Calculations on Si(CH3)(CHCH2)* dissociation into SiCHCH2* and CH3* on the Al-terminated θ-CuAl2(001) surface with RPBE//rev-vdW-DF2 (remark: not checked against measurements) yield an energy change of the surface reaction, each species adsorbed on its own of 0.51 eV. Calculations on the reaction Si-O + NH3 → Si-NH2 + H-O of one molecule with one Si-O bond in normal-density SiO2 continuous random network generated by bond switching (single typical site: bond length 1.61 Å, Si under attack with 4 O neighbors, departing O with 2 Si neighbors and a bond angle of 132°) with r²SCAN+rVV10 (remark: this method missed its lab check on reaction energies; the glass is a bond-switching model; the attacked bond doesn't fully break) yield a ΔE_rxn (vs. free molecule + empty glass, negative = favourable) of 1.33 eV.